According to HSE06, V$_2$Mn (I4/mmm) ((110) plane strained biaxially by -1.5%) has a mean density of states in a window of roughly ±0.2 eV centred on E$_F$ of 0.370 states/eV per atom, a Fermi-surface average of v$_F$ of 5.834 10⁵ m/s, an energy difference ΔE with respect to the unstrained lattice of 7.327 meV/atom and a mean in-plane stress σ$_∥$ (positive = tensile) of -6.645 GPa.

At the HSE06 level, Ag$_2$InGaGeO$_6$ (C2) shows a computed bandgap of 2.18 eV.

According to BEEF-vdW, SrZn$_2$GeP (I4mm) (remark: doubtful: it includes the strain energy of another functional's geometry) has an enthalpy of formation of -0.40 eV/atom.

At the PET-OMat-S (machine-learned potential) level, LuInV$_2$O$_8$ (I$\bar{4}$) shows an average volume per atom of 11.5 Å^3/atom.